formula	space group	case	functional	remark	CBM depth below vacuum [eV]
BaAuBiSe3 (010) surface	P2_1/m, No. 11	d_slab = 6.4 Å	r2SCAN meta-GGA	doubtful: the cells may differ in a second way, such as a distortion that only some of them made, so their differences needn't come from the stated change	3.42
RhTeBr	P3m1, No. 156	2D form, thickness of 2 layers	rVV10	doubtful	4.19
Si	P21/m	(110) surface, 9.7 Å film, hydrogen-capped	r2SCAN meta-GGA	-	3.58
TiTaAl2C4 (010) surface	C2/m, No. 12	d_slab = 6.2 Å	r2SCAN meta-GGA	-	4.83
Ge6SnSe8	-	sheet	HSE06 hybrid DFT	-	4.60
InBN2 (110) surface	I-42d, No. 122	d_slab = 7.9 Å	DFT (PBEsol)	-	4.29
MgHgS2	Cm	(010) surface, 4.1 Å film	sX-LDA	-	3.97
CdSnS2 (11-20) surface	P6_3mc, No. 186	d_slab = 4.0 Å	DFT-LDA	-	3.59
ZrP2O6F2	-	2D form	r2SCAN+D3(BJ)-ATM	-	3.40
In5GaP6 (100) surface	C2, No. 5	d_slab = 6.2 Å	MS0	-	4.36
B4P2AsSb	Cm	(010) surface, 6.7 Å film	DFT (PBEsol)	-	4.94
KHgTlTe (110) surface	F-43m, No. 216	d_slab = 8.5 Å	DFT (PBEsol)	doubtful: the cells may differ in a second way, such as a distortion that only some of them made, so their differences needn't come from the stated change	3.07
Hf3TiS4Se4	-	tellurium incorporated on the sulfur sublattice (site 4 of 4) in a sheet, 1 in every 12 substituted	EV93	-	4.90
SiSTe	P2_1/c, No. 14	2D form, thickness of 2 layers	r2SCAN+D3(BJ)	-	3.51
AgZnInSe3 (010) surface	Cm, No. 8	d_slab = 8.3 Å	HSE06 hybrid DFT	-	4.04
Cd3O2Cl2 (001) surface	P2_1/c, No. 14	d_slab = 8.9 Å	DFT (PBEsol)	-	4.77
beta-plumbic oxide (100) surface	-	d_slab = 12.5 Å	rVV10	-	7.51
Ca2AsH (100) surface	P4/nmm, No. 129	d_slab = 8.7 Å	HSE06 hybrid DFT	-	1.31
BaCeN2	P63/mmc	(11-20) surface, 9.1 Å film	SG4	-	1.10
RbNaTeBr6	P312	(11-20) surface, 11.0 Å film	rMS-RPBEl	-	4.96
TlNi3O6 (100) surface	C2/m, No. 12	d_slab = 9.4 Å	HSE06 hybrid DFT	doubtful	6.09
K3F2Br (100) surface	Immm, No. 71	d_slab = 12.8 Å	HSE12	-	0.93
Mg2Cd3SeTe4 (11-20) surface	R3m, No. 160	d_slab = 9.0 Å	TASK	-	2.98
CsBi2F7	-	(100) slab, around 7 Å in thickness, indices relative to the ordered structure's axes, outermost F exchanged for Cl	DFT (PBEsol)	-	3.79